monoclinic ZrO2 (P21/c), F on O's site next to Nb on Zr's site, charge +1, spin 1/2, on the O site with 3 Zr at a mean 2.09 Å, about C1 symmetry, nucleus: Zr with 7 O at 2.05 to 2.31 Å, 3.5 Å from the atom with the most spin
functional: DD-PBE0 on HSE06 geometries
remark: not checked against measurements
⁹¹Zr nuclear quadrupole coupling constant (NQCC): -27.6 MHz